* orthorhombic Cr3Fe3Ir2N2 (chromium iron iridium nitride) (space group #69): PET-OMat-S (machine-learned potential) average volume per atom 11.1 Å3/atom